{"formula": "ZrTa5", "sg": "Cmmm", "xc": "DFT-PBEsol", "bulk modulus B [GPa]": 180}
{"formula": "BC8 Si", "case": "pressure: 8 GPa", "xc": "DFT-PBEsol", "bulk modulus B [GPa]": 124, "measured": "Si (Si-III (bc8), Ia-3): bulk modulus = 117 GPa (pressure derivative fixed at 5, compression)"}
{"formula": "Zn5SSe4", "sg": "I-4", "xc": "PET-OMat-S (machine-learned potential)", "bulk modulus B [GPa]": 58}
{"formula": "AgAlSe2O8", "sg": "C2/m", "xc": "DFT-PBEsol", "bulk modulus B [GPa]": 43}